Calculated properties

orthorhombic Al₂BiLaO₆ (#44), -3% uniaxial strain along [100] | RS-DDH+SOC | calculated VBM–CBM gap 4.6 eV
hexagonal C₂InSiZr₄ (#187) | PBEsol | formation energy per atom -0.8 eV per atom